compound & symmetry & system & method & result \\
\hline
In5 N3 P2 & R3̄m & - & DFT (r2SCAN) & lowest zone-centre optic mode frequency (negative when imaginary) 62.11 1/cm \\
PbCd2S3 & Imm2 & +1.5% uniaxial strain along [001] & DFT (PBEsol) & lowest zone-centre optic mode frequency (negative when imaginary) 25.71 1/cm; mean electronic dielectric constant ε∞ 6.578; mean long-wavelength refractive index 2.565 \\
Hf3ZrGe4Sb4 & I4mm & at 2 GPa & DFT (r2SCAN) & lowest zone-centre optic mode frequency (negative when imaginary) 90.42 1/cm \\
antiperovskite Sr₃SnO & - & +2.4% equibiaxial strain in (001) & N12 & lowest zone-centre optic mode frequency (negative when imaginary) 83.07 1/cm \\